Computed values

Compound	Space group	Method	Remark	Result	lab value
Bi2GeO5	Cmc21	DFT-HSE06	-	computed smallest direct gap 3.90 eV; computed E_g (with SOC) 3.47 eV	Bi2GeO5 (orthorhombic, Cmc21): optical gap 3.35 eV (powder, nanostructure, from absorption edge near 370 nm, nanosheet microflowers, UV-vis diffuse reflectance)
Al2InN3	Cmc21	DFT-r2SCAN	-	ε_elec from r2SCAN 5.05	-
Co6FeMn	Amm2	DFT-r2SCAN	-	modulus of elasticity in shear 107 GPa; E 270 GPa	-
Be35MoSe36	Cm	DFT-r2SCAN	the magnetic order is undecided	magnetization M 0.0 Bohr magnetons per atom	-